{"formula": "HfNbSn", "sg": "P4/nmm", "xc": "r²SCAN", "energy of formation [eV/atom]": -0.34}